With r²SCAN+rVV10, we obtain for scandium oxyiodide (ScOI) (P4/nmm) an average volume per atom of 20.8 A^3/atom. With DFT-PBE, we obtain for RbAuC4 (P6/mmm) a formation energy of -0.12 eV per atom. With r²SCAN+rVV10, we obtain for KMgBi (P4/nmm) a net spin moment of 0.00 μB per atom. Calculations on Y3NiC4 (Immm) with DFT (r2SCAN) yield a net spin moment of 0.08 μB per atom. Calculations on LiCaCu4 (P-6m2) with DFT-PBE yield a formation energy of -0.11 eV per atom. With DFT (r2SCAN), we obtain for Li2NiZnGa2 (P-3m1) a density ρ of 6.01 g/cm³, an energy above the convex hull of competing phases of 66 meV per atom, a cohesive energy of the solid of 2.79 eV per atom and a total density of states (TDOS) at E_F of 0.26 per eV per atom. With DFT-PBE, we obtain for LaMgRhIn4 (P4/mmm) a density ρ of 7.01 g/cm³, an energy above the convex hull of competing phases of 41 meV per atom, a cohesive energy of the solid of 3.39 eV per atom and a total density of states (TDOS) at E_F of 0.40 per eV per atom. With r²SCAN+D4, we obtain for Al2CF2 (P-3m1) a density ρ of 2.66 g/cm³. With r²SCAN+rVV10, we obtain for NaBa3SiSb (P21/m) a formation energy of -0.73 eV per atom. Calculations on Ti3C2 (Immm) with phonons alone in PBEsol, at 300 K yield an electron MFP at 300 K of 6.9 nm. Calculations on AcCdSnH (P3m1) with r²SCAN+rVV10 yield a formation energy of -0.63 eV per atom. With DFT (r2SCAN), we obtain for Ti5B4N3 (P-3m1) an energy above the convex hull of competing phases of 30 meV per atom. Calculations on NaBaC8 (P3m1) with r²SCAN+rVV10 yield a density ρ of 3.06 g/cm³, a cohesive energy of the solid of 6.51 eV per atom and a total density of states (TDOS) at E_F of 0.173 per eV per atom. As measured, CaAlSi (cubic Laves, Fd-3m) has a superconducting temperature of 2.6 K (prepared under high pressure). With anisotropic Eliashberg theory in r²SCAN, we obtain for CaAlSi (P63/mmc) a superconducting transition temperature from anisotropic Eliashberg theory with the r2SCAN functional of 4.2 K. Calculations on LaWRe (Imma) with DFT (r2SCAN) yield a net spin moment of 0.00 μB per atom. With r²SCAN, at 0 K, by one route, we obtain for Na2Ca2Br3Cl3 (R3) a P_s of 18.0 μC/cm². With Slack's formula on r²SCAN's elastic constants, we obtain for BaPbSn (P3m1) a κ_L (Slack, 300 K) of 4.1 W m⁻¹ K⁻¹. Calculations on ScRuTe (F-43m) with DFT (r2SCAN) yield a net spin moment of 0.00 μB per atom. With DFT-PBE, we obtain for ScFe4Be8 (I4/mmm) a formation energy of -0.08 eV per atom. With DFT (r2SCAN), we obtain for RbKCu4Si2 (P3m1) an average volume per atom of 23.5 A^3/atom. Calculations on Sr13Sn5Te18 (Cm) with r²SCAN+rVV10 yield a density ρ of 5.16 g/cm³, an energy above the convex hull of competing phases of 25 meV per atom and a cohesive energy of the solid of 3.96 eV per atom. With HSE06+D3, we obtain for NH4IBr2 (P-42m) a net spin moment of 0.00 μB per atom. Calculations on LiSn2As2 (R-3m) with r²SCAN, for the best-conducting or the mean polarisation yield a photon energy at which the interband ε_2 reaches 1 for the best-conducting or the mean polarization of 0.75 eV and a lowest plasmon energy ħω_p (highest-conductivity or averaged polarization) of 0.69 eV. With DFT-PBEsol, we obtain for HgSb2 (P-3m1) an average volume per atom of 27.8 A^3/atom.